Q: What does HSE give for the (100) facet of V3W2Mo3 (space group Immm, No. 71) (7.7 Å thick film)?
A: The computed energy gap is 0.00 eV.

Q: What does r2SCAN+SOC give for a neutral In vacancy in ZrIn2Ga (space group P4/mmm) (32-atom cell)?
A: The density of states N(E) averaged over approximately E_F ± 0.4 eV is 0.446 states/eV per atom.

Q: What does vdW-DF-cx give for the (010) surface of YHf5N6 (space group C2/m) (14.5 Å film) (remark: doubtful)?
A: The density of states N(E) averaged over approximately E_F ± 0.2 eV is 0.376 states/eV per atom.

Task: estimate the LDA result for Y3NpSb4 (space group Pm-3m, No. 221).
Answer: density of states N(E) averaged over approximately E_F ± 0.4 eV 1.160 states/eV per atom, spin polarisation in the vicinity of the Fermi level 85.51 % and highest spin magnetic moment among all atomic sites 3.688 μB

Q: What does HISS give for a freestanding sheet of In3Ga3SSe5 (space group Cm, No. 8) (2-layer) (remark: doubtful)?
A: The ionisation energy is 6.38 eV.

Task: estimate the r2SCAN+rVV10 result for Sb_Ir in CaIrO3 (space group P6_322, No. 182) (substituted fraction x = 1/6).
Answer: density of states N(E) averaged over approximately E_F ± 0.4 eV 0.381 states/eV per atom

Task: estimate the GGA-PBEsol result for neutral Ge_Ni in Sr3Ni4Ge4 (space group I-43m, No. 217) (33-atom simulation cell, with respect to the elemental phases).
Answer: formation energy 0.83 eV

Q: What does PBEsol+DMFT give for C15 TiCo2?
A: The maximum long-time d-shell magnetic moment in the paramagnetic phase is 0.224 μB and the largest instantaneous d-shell moment m_inst is 1.633 μB.

Q: What does PET-MAD-S 1.6 (machine-learned potential) give for the (110) surface of Fr2RbLuF6 (space group Fm-3m) (10.2 Å film)?
A: The surface energy per unit area is 0.30 J m-2.

Task: estimate the DSH result for Ge substituting for In in Ba2In2O5 (space group P4/mmm) (25% Ge).
Answer: computed energy gap between occupied and unoccupied states 0.000 eV

Task: estimate the LDA result for the (10-10) facet of MAX-phase Ti2GaC (13.2 Å thick film) (remark: doubtful: it includes the strain energy of another functional's geometry).
Answer: surface energy per unit area 2.98 J m-2

Task: estimate the r²SCAN result for Te_Ir in arsenopyrite-type IrN2 (substituted fraction x = 1/16) (remark: doubtful).
Answer: energy of substitution 3.77 eV